Simulation summary

Task: estimate the Boltzmann equation in r²SCAN+U result for Na2ZnNi3O8 (space group C2/m) (temperature: 300).
Answer: mean phonon thermal conductivity κ$_{ph}$ at 300 K calculated using r2SCAN with a Hubbard U correction 5.97 W/(m K), κ$_{lat}$ along the lowest-conductivity axis (T = 300 K, BTE, r²SCAN+U) 1.91 W/(m K), lattice thermal conductivity anisotropy κ$_{max}$/κ$_{min}$ at 300 K (r2SCAN+U, BTE) 4.19, mean fractional linewidth ⟨Γ/ω⟩ at T = 300 K from the r2SCAN+U phonon Boltzmann equation 2.1 % and off-diagonal share of the phonon thermal conductivity at 300 K in an r2SCAN+U BTE calculation 7 %

Task: estimate the Boltzmann equation in r²SCAN+U result for double perovskite Ba2MgWO6 (space group Fm-3m) (temperature: 300).
Answer: mean phonon thermal conductivity κ$_{ph}$ at 300 K calculated using r2SCAN with a Hubbard U correction 7.50 W/(m K)